Calculated properties

With HSE, we obtain for a Mg-for-Ga substitution next to an In-for-Ga substitution in wurtzite GaN in P6_3mc, #186 (charge 0, spin 1/2, about C1 symmetry, nucleus: Ga with 4 N at 1.91 to 1.96 Å, 1.91 Å from the atom with the most spin, the highest in isotropic coupling's size of 3 such) (remark: may not be the lowest state of this charge; the cell is far too small for this state; sensitive to the k-mesh; the isotropic part lacks core polarization) a ⁶⁹Ga A-tensor eigenvalue of least magnitude of -40.9 MHz, a ⁶⁹Ga A-tensor eigenvalue of intermediate magnitude of -44.1 MHz and a largest-magnitude principal value of the ⁶⁹Ga hyperfine tensor of -45.0 MHz.